G₀W₀@r2SCAN run on Li2HgAl2S5 (C2), start: r²SCAN finished: least direct gap by G0W0 from r2SCAN = 3.99 eV, excess of the least direct gap over the band gap by G0W0 from r2SCAN = 0.03 eV